Calculated properties

Task: estimate the Stillinger-Weber (force field) result for Zn2Hg2CdS5 (R3m) (remark: without LO-TO splitting).
Answer: highest-frequency Γ mode without LO–TO splitting 447 cm^-1

Q: What does AM05 give for RbMgNaTe2 (I-4m2)?
A: The wavenumber of the lowest-lying optical phonon at the Brillouin zone centre (negative if imaginary) is 33.48 cm^-1.